DFT results

formula	symmetry	system	theory	remark	result
bare (101) surface of anatase TiO$_2$	-	surface Ti atom (bonded to 5 O, and to F of the adsorbate; 0.8 Å below the adsorbate-free surface's top heavy atom) beside intact adsorbed CHF3, coverage 0.86 per nm²	HSE06 ΔSCF on r2SCAN+rVV10 geometries	its lab check passed, but had no case like this; its calibration, in a metal, may not carry over; less sure for a transition metal in a compound	binding energy E$_b$ of the titanium 2p3/2 level with respect to the vacuum level of the surface without adsorbates (calibrated to one measured line) 463.61 eV
In-Ga-Zn oxide (amorphous, 2:3:1 metal atomic ratio)	-	O atom (bonded to 1 In, 1 Ga and 1 Zn; 3.07 Å from the defect) at interstitial H (charge -1; as H on metal; nearest metals Zn at 1.6 Å, Zn at 1.8 Å, In at 2.6 Å, Ga at 3.1 Å and Ga at 3.4 Å)	r²SCAN	not checked against measurements; a learned potential made the glass; usually not the lowest form at this charge; includes a lasting rearrangement of the glass; without the cell's charged background, about 0.2 eV higher per unit of positive charge; with the core hole its sign may differ	initial-state O 1s core-level shift (CLS) from the mean O binding energy in the defect-free film -0.01 eV; initial-state ΔBE(O 1s) vs. the same atom without the defect 0.03 eV
gas-phase reaction of RuCl4 with H2O giving the oxidative-addition product RuH(OH)Cl4	-	-	r2SCAN-D4//ωB97X-D3(BJ) (ωB97X-V for some structures)	the same calculation in ωB97M-V missed its lab check on transition metals' reaction enthalpies; a ground state's spin is unsure; a structure keeps a stray imaginary mode; spin-contaminated; a species has a lower, rearranged form; the path may end in a higher isomer of the product	ΔH$_{rxn}$ at 298 K 200.8 kJ mol⁻¹
β-Si$_3$N$_4$	-	($\mathrm{Si_{N}}$–$\mathrm{Mg_{Si}}$) defect complex, on the N site with 3 Si neighbours at a mean 1.74 Å, net spin 0 μB at charge +3 and 1 μB at charge +2	r²SCAN	it has rearranged away from the named sites	mass-weighted displacement ΔQ between charge states +3 and +2 5.12 amu^½ Å; peak atomic displacement for the +3/+2 charge-state pair 0.96 Å
bilayer of boron phosphide on WSSe (S-W-Se from the bottom) in AbA Cb stacking	-	sites lettered from the bottom, anions in capitals, strained to a common lattice	LDA	not checked against measurements	computed bandgap energy 0.47 eV
zinc blende SiGe	-	($\mathrm{Vac_{Ge}}$–$\mathrm{Ga_{Si}}$) defect complex, an ordered alloy, net spin 1 μB at charge 0 and 2 μB at charge -1	DD-r2SCAN	the same atoms are lower as another defect; the spin is unsure; such values missed their lab check	emission FWHM at 0 K for electron capture in charge state 0 0.10 eV
In-Ga-Zn oxide (amorphous, 1:2:1 metal atomic ratio)	-	Zn atom (bonded to 4 O at 1.87 to 2.12 Å), defect-free, quenched sample 8	r2SCAN with semicore states	such values missed their lab check; a learned potential made the glass	C_Q (e²qQ/h) of ⁶⁷Zn -23.2 MHz
oxygen vacancy near the a-ZrO$_2$/a-SiO$_2$ interface	-	0.6 Å into the amorphous ZrO2 from interface 2, at a site bonded to 1 Si + 2 Zr, Fermi level at the VBM of amorphous ZrO2, against O2 molecules	HISS	one site in one model; includes a wider rearrangement of the stack; not converged with the cell's size; not checked against measurements	formation energy, charge state -1 11.96 eV
near-interface arsenic vacancy in the HfO$_2$/Ga-terminated GaAs(001) stack	-	4.7 Å into the GaAs from interface 1, the upper cation-terminated (001) face of GaAs against HfO2, at a site bonded to 4 Ga	HISS	one site in one model; the same calculation in HSE06 missed its lab check	ε(+3/+1) − E$_{VBM}$, GaAs 0.05 eV
rutile GeO$_2$	-	point defect $\mathrm{N_{O}}$, net spin 1 μB at charge +2 and 0 μB at charge +1, in a metastable form at charge +2	DD-r2SCAN	one charge is never the lowest (negative U); such barriers missed their lab check, and real ones can be far lower	ΔE$_b$ for electron capture, q = +2 (classical, from potential energy curves along the configuration coordinate) 0.43 eV
RhSi	#62	point defect $\mathrm{I_{i}}$, another low site, I takes a site of Si and pushes that atom out, I next to 6 Rh and 3 Si, host Si displaced off the lattice sites, 0.10 Å from the nearest ideal Si site	r²SCAN	rough, from a coarse k-mesh	trace of the relaxation volume tensor 28.4 Å^3
AlF$_3$	-	knocked-on fluorine atom, α-AlF3 structure, bonded to 2 Al, 176-atom cell at 0 K, kicked along [0.76 0.24 -1 0.91], 28° from pointing at a bonded neighbour, on a line that passes 0.7 Å from the F atom 5.0 Å ahead, one trajectory after a recoil of 46.9 eV	r²SCAN	not checked against measurements	E$_{stored}$ (relaxed defect configuration) 5.55 eV
diamond cubic Si	Fd-3m	In on Si's site next to Se on Si's site, in its lowest form at each charge	r²SCAN	-	ε(+/0) − E$_v$ 0.60 eV; pressure derivative of the (+1/0) level position above the valence-band maximum -5 meV/GPa; pressure dependence of the (+1/0) level depth below E$_C$, d(E$_C$ − E$_T$)/dP -12 meV/GPa
hydrogenated amorphous carbon (a-C:H, 36 at.% H, C$_{96}$H$_{54}$ cell)	-	reaction C=C + HCl → C(Cl)-CH of one molecule with one C=C bond, mean over 3 typical bonds	PBE0-D3(BJ) on r2SCAN+rVV10 geometries	the same calculation in r2SCAN+rVV10 missed its lab check on reaction energies; the glass is a bond-switching model	product-state energy with the free molecule plus empty glass as the zero of energy (negative = more stable) 1.03 eV
the aqueous cleavage of the Ti-O bond of Ti(OH)F2-OTi(OH)3 (a cluster model of TiO2) by HF with H3O⁺	-	3 further explicit waters, etchant at 1 mol/L, its parts already together, a path on which the metal first binds the new group	LC-ωPBE-D3(BJ)/SMD//B3LYP-D4	this method missed its lab check; includes the metal's uptake of water; the metal may hold too few waters; forms with a further bridge, which can be much lower, were left out	Gibbs free energy of association of the separated reactants into the reactant complex at 25 °C -40.3 kJ mol⁻¹; G$_{rel}$ of the Ti–F bond-forming, H-transfer transition state TS1 (25 °C, zero at separated reactants) -15.5 kJ mol⁻¹; ΔG(INT1) at 25 °C relative to separated reactants (scissile bond intact, incoming non-water ligand coordinated to the metal) -76.3 kJ mol⁻¹; Gibbs energy ΔG at 25 °C of transition state 2 (2 hydrogen transfers) referenced to infinitely separated reactants -34.0 kJ mol⁻¹; G(INT2) − G(separated reactants) at 25 °C (bond intact, new non-aqua ligand on the metal) -64.3 kJ mol⁻¹; G$_{rel}$ of the 3rd TS (Ti-O bond-breaking step, T = 25 °C, zero at isolated reactants) -21.3 kJ mol⁻¹
Fe(110) with an adatom	-	reaction Fe(CH3COO)* → Fe(CH3COO)(g) at the added Fe atom (originally bonded to 4 Fe), 1.44 nm² cell	RPBE//r2SCAN+rVV10	not checked against measurements; a state may be metastable	desorption energy (E$_{des}$) of the etch product 3.52 eV
In-Ga-Zn oxide (amorphous, 3:2:1 metal atomic ratio)	-	Zn atom (bonded to 4 O; 2.09 Å from the defect) at an O vacancy (charge 0; the missing O was bonded to 1 In, 1 Ga and 1 Zn; nearest metals Zn at 2.1 Å, In at 2.3 Å, Ga at 2.5 Å, Ga at 2.6 Å and Zn at 3.2 Å)	r²SCAN	such values missed their lab check; a learned potential made the glass	C_Q (e²qQ/h) of ⁶⁷Zn 31.4 MHz; electric-field-gradient (EFG) asymmetry η 0.39
aqueous conversion of [MnBr(H2O)5]⁺ (octahedral, sextet) to [MnBr(H2O)6]⁺ (pentagonal bipyramidal, sextet)	-	balanced by liquid water	PBE0-D3(BJ)/SMD//B3LYP-D4 with no outer waters	not checked against measurements	Gibbs energy change under standard-state conditions at 25 °C 33.8 kJ mol⁻¹
uncovered (110) surface of SnO$_2$ with the rutile structure	-	ordered monolayer of the carboxylic acid C7HF5O2 (R-COOH → RCOO* + H*, R = pentafluorophenyl, H* on a surface anion), 1.86 molecules per nm², 2 per cell	rev-vdW-DF2	sensitive to the slab's thickness	avg. no. of bonds to substrate 2 per molecule; average O–Sn bond length (molecule–surface) 2.19 Å
otherwise unpassivated GaN(10$\bar{1}$0) surface	-	reaction H2O(g) + C2H5* → OH* + C2H6(g) (exchange with a surface group; the molecule's H atom bonds to the surface group's C atom, and the rest of the molecule stays on the surface) at a surface Ga atom, a neighbouring N bears H, 1.32 nm² cell	ωB97M-V//r2SCAN+rVV10	not checked against measurements	reaction energy from separated reactants to separated products -0.68 eV
orthorhombic (Pca2_1) ZrO$_2$(001) ferroelectric capacitor with N-terminated HfN(111) electrodes at zero bias	-	8 cation planes thick, rock-salt HfN strained to fit the film, abrupt single-domain model, polarization counted from cubic fluorite	PBEsol with a finer k-mesh on r2SCAN+rVV10 geometries	the same calculation in HSE06 missed its lab check; an electrode reconstructed	electron barrier Φ$_e$ at the interface with negative bound polarization charge 1.66 eV; n-type Schottky barrier with polarisation pointing towards the interface 1.85 eV; hole barrier height for polarization directed away from the interface 2.18 eV; p-type Schottky barrier with polarisation pointing towards the interface 2.00 eV
Si–C cleavage reaction Si(OSiH$_3$)(OH)$_2$–CH$_3$ + 2 HF in water (cluster model of low-k OSG)	-	3 further explicit waters, etchant at 1 mol/L, its parts already together, an alternative to the lowest path found, associative path	ωB97M-V/SMD//B3LYP-D4	this method missed its lab check	maximum Gibbs energy rise from the reactants or any minimum to a later transition state at 25 °C 173.5 kJ mol⁻¹
amorphous oxide of In and Zn in the atomic ratio 1:2	-	Zn atom (bonded to 4 O; 2.50 Å from the defect) at interstitial H (charge +1; as a hydroxyl; nearest metals Zn at 2.3 Å, Zn at 2.5 Å, In at 2.7 Å, In at 2.7 Å and In at 2.7 Å)	r²SCAN	such values missed their lab check; a learned potential made the glass	C_Q (e²qQ/h) of ⁶⁷Zn -10.7 MHz; electric-field-gradient (EFG) asymmetry η 0.65
fluorite CaF$_2$	-	point defect $\mathrm{Au_{i}}$	r2SCAN with HSE06 band edges	a lower state may be missing; the guest may have taken a host atom's site	ZPL (h⁺ capture at q = -1) 5.67 eV; relaxation energy E$_{rel}$ (hole capture, initial charge -1) 2.13 eV; photoluminescence linewidth at 300 K for recombination of a valence-band hole with the defect in charge state -1 0.82 eV